First-principles data

We ran DFT-r2SCAN on TaHf₇N₄ in P3m1 (+0.8% biaxial strain parallel to (0001)) and found that its cell volume per atom is 15.3 Å³ per atom.
We ran DFT-r2SCAN on Cu₃AsSeS₃ in Cm and found that its cell volume per atom is 18.9 Å³ per atom.
When EuZnGa₂ in Cmcm is calculated with DFT-PBEsol, the cell volume per atom is 19.1 Å³ per atom.
We ran optPBE-vdW on Au₅Zn₃ in P4/mmm and found that its cell volume per atom is 17.0 Å³ per atom.